Q: What does HSE06 give for Ni on Ca's site in CaF2 in Fm-3m (remark: this charge state isn't settled)?
A: The distance from the Ni atom to its nearest neighbour, F (charge +3) is 1.77 Å, the displacement of the Ni atom from the lattice site (charge +3) is 0.10 Å, the distance from the Ni atom to its nearest neighbour, F (charge +2) is 1.78 Å, the displacement of the Ni atom from the lattice site (charge +2) is 0.00 Å, the distance from the Ni atom to its nearest neighbour, F (charge +1) is 2.10 Å and the displacement of the Ni atom from the lattice site (charge +1) is 0.00 Å.